Calculated properties

## Fe₃Pd₅ (1 1 0) [P4/mmm], 7.6 Å film
r2SCAN results
magnetization M: 1.4 Bohr magnetons per atom

## Pt₄AgPdGe₂ [Cm]
HSE06 results
average DOS within approximately ±0.4 eV of the Fermi level: 0.264 states/eV per atom
ΔH_mix relative to Pt₂PdGe (C2/m) and Pt₂AgGe (C2/m): 5.303 meV/atom

## InSbSe₃ [Cmc2₁], 2D form, 1 layer
LDA results
EA: 5.0 eV

## MnNi₄Si₂Ge₄ [I4̄2m]
r2SCAN+rVV10 results
remark: doubtful: it includes the strain energy of another functional's geometry
ΔH_mix relative to MnNi₄Ge₆ (I4̄2m) and MnNi₄Si₆ (I4̄2m): -2.278 meV/atom